Task: estimate the transition-state theory on optB88-vdW//r²SCAN+rVV10 result for the reaction HfCp(NMe2)3 → C11H22HfN3* + H* (by C-H scission; HfCp(NMe2)3 = (cyclopentadienyl)tris(dimethylamido)hafnium) at a full inhibitor layer of aniline (bound by aniline → C6H6N* + ½ H2; 2.7 per nm²) on bare W(110) slab (A = 1.48 nm², P = 10 Pa) (remark: not checked against measurements; a product has no bond to the surface, and might desorb; with estimated vibrations).
Answer: log10 of the back-reaction rate constant in s⁻¹ at 250 °C 8.7

Task: estimate the optB88-vdW//r²SCAN+rVV10 result for the reaction Mo(CO)6 → MoC5O5* + CO* on bare NiSi(010), in the setting Pnma, whose b is the shortest axis (1.13 nm² cell) (remark: r2SCAN+rVV10 missed its lab check on barriers; the slab has a lower form).
Answer: surface reaction barrier starting from the adsorbed state 0.82 eV and apparent activation energy relative to the separated reactants -0.21 eV

Task: estimate the rev-vdW-DF2//r²SCAN+rVV10 result for the reaction MoO2Cl2 → MoO2Cl2* (between the inhibitors) at a full inhibitor layer of butanethiol (bound by BuSH → C4H9S* + ½ H2; 5.9 per nm²), less one molecule per cell, on bare Mo(110) slab (1.54 nm² periodic slab model) (remark: not checked against measurements; the adsorbed precursor is ionized, so this holds only at about one per cell; the top may be a constrained point on the way into the layer).
Answer: surface reaction barrier starting from the adsorbed state 0.32 eV

Task: estimate the transition-state theory on rev-vdW-DF2//r²SCAN+rVV10 result for the reaction [C6H6N]* + CCTBA → [C6H6N]Co2(CO)5(C6H10)* + CO (CCTBA = dicobalt hexacarbonyl tert-butylacetylene) at a full inhibitor layer of aniline (bound by aniline → C6H6N* + ½ H2; 1.9 per nm²) on bare Ru(0001) (1.57 nm² cell, gas at 10 Pa) (remark: not checked against measurements; a spectator ligand has slipped on or left its metal; the product can fall back, so it assumes a further step that takes 1 s; with estimated vibrations).
Answer: log10 of the net turnover frequency in s⁻¹ at 150 °C, neglecting competing reactions -3.7, log10 of the net turnover frequency in s⁻¹ at 250 °C, neglecting competing reactions -6.6 and log10 of the net turnover frequency in s⁻¹ at 350 °C, neglecting competing reactions -7.7

Task: estimate the transition-state theory on HSE06-D3(BJ)//r²SCAN+rVV10 result for the reaction O-H* + MoCl5 → O-MoCl4* + HCl at a full inhibitor layer of trimethoxy(propyl)silane (bound by Si(nPr)(OMe)3 + H* → SiC5H13O2* + CH4O; 2.5 per nm²) on amorphous HfO2 surface bearing 6.7 OH groups per nm² (A = 1.19 nm², P = 10 Pa) (remark: not checked against measurements; from a constrained structure, not a true saddle; its electronic state is in doubt; one patch of a glass that a learned potential made; the true top may be higher; with estimated vibrations).
Answer: common logarithm of the forward reaction rate coefficient (per second, from the adsorbed state) at 400 °C -0.8

Task: estimate the RPBE//r²SCAN+rVV10 result for the reaction C2H5S2* → C2H5S* + S* at a full inhibitor layer of 1,2-ethanedithiol (bound by ethanedithiol → C2H5S2* + ½ H2; 6.1 per nm²) on bare Cu(111) slab (1.48 nm² periodic slab model) (remark: r2SCAN+rVV10 missed its lab check on layers' densities and losses; the products may lie far above their lowest places).
Answer: reaction energy to the adsorbed products 0.63 eV

Q: What does transition-state theory on optB88-vdW//r²SCAN+rVV10 give for the reaction RuCpEt(CO)2 → Ru(C5H5)(CO)2* + Et* (RuCpEt(CO)2 = dicarbonyl(cyclopentadienyl)(ethyl)ruthenium) on pristine TiN(100) (A = 1.16 nm², P = 10 Pa) (remark: r2SCAN+rVV10 missed its lab check on sticking probabilities; a structure isn't fully relaxed)?
A: The log10 of the net turnover frequency in s⁻¹ at 150 °C, neglecting competing reactions is 0.6, the log10 of the net turnover frequency in s⁻¹ at 250 °C, neglecting competing reactions is 2.4, the log10 of the net turnover frequency in s⁻¹ at 350 °C, neglecting competing reactions is 1.9 and the log10 of the net turnover frequency in s⁻¹ at 450 °C, neglecting competing reactions is 0.2.

Q: What does transition-state theory on rev-vdW-DF2//r²SCAN+rVV10 give for the reaction Ru(tmm)(CO)3 → Ru(tmm)(CO)2* + CO (Ru(tmm)(CO)3 = tricarbonyl(trimethylenemethane)ruthenium) on α-cristobalite SiO2(101) with 4.9 NH2 per nm² (1.63 nm² cell, gas at 10 Pa) (remark: this method missed its lab check on sticking probabilities; a lower path may exist; the slab has a lower form; the surface is metastable, as it has a lower form)?
A: The log10 of the net turnover frequency in s⁻¹ at 150 °C, neglecting competing reactions is -13.9, the log10 of the net turnover frequency in s⁻¹ at 250 °C, neglecting competing reactions is -11.2, the log10 of the net turnover frequency in s⁻¹ at 350 °C, neglecting competing reactions is -9.4 and the log10 of the net turnover frequency in s⁻¹ at 450 °C, neglecting competing reactions is -8.1.

Task: estimate the transition-state theory on ωB97M-V//r²SCAN+rVV10 result for the reaction [C6H12BO2]* + Ru(tmm)(CO)3 → [C6H12BO2]Ru(tmm)(CO)2* + CO (Ru(tmm)(CO)3 = tricarbonyl(trimethylenemethane)ruthenium) at a full inhibitor layer of pinacolborane (bound by HBpin + H* → BC6H12O2* + H2; 1.7 per nm²), less one molecule per cell, on a-Si3N4 with an areal density of 4.3 per nm² for NH2 and 4.3 per nm² for NH (A = 1.16 nm², P = 10 Pa) (remark: not checked against measurements; its edge-sharing tetrahedra may be unusually reactive; one patch of a glass that a learned potential made; the slab has a lower form; with estimated vibrations).
Answer: common logarithm of the forward reaction rate coefficient (per second, from the adsorbed state) at 250 °C -4.4

Task: estimate the optB88-vdW//r²SCAN+rVV10 result for the reaction Ru(tmm)(CO)3 → Ru(tmm)(CO)2* + CO (Ru(tmm)(CO)3 = tricarbonyl(trimethylenemethane)ruthenium) at a full inhibitor layer of butylphosphonic acid (bound by BuPO3H2 + OH* → PC4H10O3* + H2O; 4.7 per nm²) on amorphous Ta2O5 surface bearing 4.7 OH groups per nm² (1.27 nm² periodic slab model) (remark: not checked against measurements; a structure isn't fully relaxed; from a constrained structure, not a true saddle; one patch of a glass that a learned potential made; other bonds change too; the inhibitors move aside, over an unknown barrier; the slab has a lower form).
Answer: apparent activation energy relative to the separated reactants 9.09 eV, surface reaction barrier starting from the adsorbed state 9.81 eV and TS energy on the inhibited surface relative to that on the uninhibited surface, each at its best site 8.55 eV

Task: estimate the transition-state theory on rev-vdW-DF2//r²SCAN+rVV10 result for the reaction Ta(NMe2)5 → Ta(NMe2)4* + NMe2* (Ta(NMe2)5 = pentakis(dimethylamido)tantalum) at a full inhibitor layer of aniline (bound by aniline → C6H6N* + ½ H2; 3.9 per nm²), less one molecule per cell, on clean c-TaN(100), distorted (A = 1.54 nm², P = 10 Pa) (remark: not checked against measurements; a product has no bond to the surface, and might desorb; from a constrained structure, not a true saddle; its electronic state is in doubt; the ideal slab's distortion is peculiar to this cell; with estimated vibrations).
Answer: log10 of the net turnover frequency in s⁻¹ at 150 °C, neglecting competing reactions -26.2, log10 of the net turnover frequency in s⁻¹ at 250 °C, neglecting competing reactions -22.2 and log10 of the net turnover frequency in s⁻¹ at 350 °C, neglecting competing reactions -19.6

Q: What does rev-vdW-DF2//r²SCAN+rVV10 give for the reaction Ru(tmm)(CO)3 → C7H5O3Ru* + H* (by C-H scission; Ru(tmm)(CO)3 = tricarbonyl(trimethylenemethane)ruthenium) at a full inhibitor layer of butylphosphonic acid (bound by BuPO3H2 → PC4H10O3* + ½ H2; 4.8 per nm²) on bare Pt(111) (1.67 nm² cell) (remark: not checked against measurements; from a constrained structure, not a true saddle)?
A: The apparent activation energy relative to the separated reactants is 5.59 eV, the surface reaction barrier starting from the adsorbed state is 5.90 eV and the TS energy on the inhibited surface relative to that on the uninhibited surface, each at its best site is 7.92 eV.

Q: What does transition-state theory on HSE06-D3(BJ)//r²SCAN+rVV10 give for MoCl5 adsorbed on a full inhibitor layer of butanethiol (bound by BuSH + NH2* → C4H9S* + NH3; 3.4 per nm²) on Si(100)(2×1) saturated with one NH2/H pair per dimer (all NH2 on one side of the row) (A = 1.18 nm², P = 10 Pa) (remark: not checked against measurements; its electronic state is in doubt; with estimated vibrations)?
A: The log10 of the equilibrium site occupancy (fraction of sites) by the intact molecule at 400 °C, neglecting reactions is -8.8.